DFT results

compound  space group  theory  remark  energy of mixing from SrAg2GeS3Se and SrCu2GeS3Se in the P1 structure [meV/atom]
SrCuAgGeS3Se  P1  AM05  doubtful: it includes the strain energy of another functional's geometry  6.605